r²SCAN+rVV10 run on Pb2ZnO2I2 [C2/m] finished: energy of formation = -1.13 eV per atom
DFT (r2SCAN) run on Ag44O15 [P2/m] finished: net moment = 0.00 μB per atom
DFT (r2SCAN) run on orthorhombic ThVN3 [Pmc21, orthorhombic] finished: net moment = 0.00 μB per atom
DFT (r2SCAN) run on tetragonal NaCaYCdF8 [I-4m2, tetragonal] finished: ratio of the lattice thermal conductivity in r2SCAN at 300 K in the best direction to that in the worst = 1.1, lattice thermal conductivity in r2SCAN at 300 K in the worst direction = 3.13 W/(m K), mean width of the phonons, as a share of their frequency, at 300 K by the Boltzmann equation in r2SCAN = 5.2 %, lattice thermal conductivity in its best direction at 300 K by the Boltzmann equation in r2SCAN = 3.43 W/(m K), free path beyond which half of the heat is carried at 300 K by the Boltzmann equation in r2SCAN = 16.2 nm, mean lattice thermal conductivity with one isotope of each element at 300 K by the Boltzmann equation in r2SCAN = 3.24 W/(m K)
DFT (r2SCAN) run on CsZnInF6 [Imma] finished: electronic permittivity = 2.20, lowest optical vibration at Γ = 21 cm⁻¹, highest vibration at Γ, with the longitudinal shift = 539 cm⁻¹
DFT (r2SCAN) run on AgSbP2Se6 [R-3] (remark: without LO-TO splitting) finished: top optical phonon = 459 cm⁻¹
DFT (r2SCAN) run on tetragonal Li2Au [I4/mcm, tetragonal] finished: energy of formation = -0.43 eV per atom
G0W0 with the Bethe-Salpeter equation (from r²SCAN) run on tetragonal KBa2AgO4 [P4/mmm, tetragonal] (remark: estimated for the indirect exciton, with the direct one at 2.37 eV) finished: calculated optical gap by G0W0 and the Bethe-Salpeter equation = 2.26 eV
DFT (r2SCAN) run on tetragonal Ni2Cu2Al [I4/mmm, tetragonal] finished: energy of formation = -0.26 eV per atom
r²SCAN with spin-orbit coupling run on tetragonal BaCdSbF [P4/nmm, tetragonal] finished: inversion energy by r2SCAN (negative if inverted) = 0.72 eV
r²SCAN+rVV10 run on tetragonal ordered In0.5Al0.5Te [I4/mcm, tetragonal] finished: calculated band gap = 0.05 eV
r²SCAN+rVV10, averaged at 300 K run on cubic perovskite lead titanium oxide finished: mean hole mass = 0.48 mₑ
DFT (r2SCAN) run on trigonal SnB2O3F2 [P31m, trigonal] finished: volume = 10.5 Å³ per atom
r²SCAN with spin-orbit coupling run on tetragonal Na2CdSn [P4/nmm, tetragonal] finished: inversion energy by r2SCAN (negative if inverted) = 0.14 eV
DFT (r2SCAN) run on AuCrSe4 [P2/m] finished: hole mass in the heaviest direction = 0.82 mₑ, holes' distance to the next band at their edge = 0.68 eV, electrons' least distance to the next band, among the states near their edge = 0.43 eV, holes' least distance to the next band, among the states near their edge = 0.53 eV
r²SCAN+rVV10 run on monoclinic trisulfur dichloride [C2, monoclinic] finished: field gradient Vzz at Cl = 37.56 10²¹ V/m², asymmetry η of the gradient at Cl = 0.11, quadrupole resonance frequency of ³⁵Cl = 37.18 MHz, quadrupole coupling of ³⁵Cl = 74.21 MHz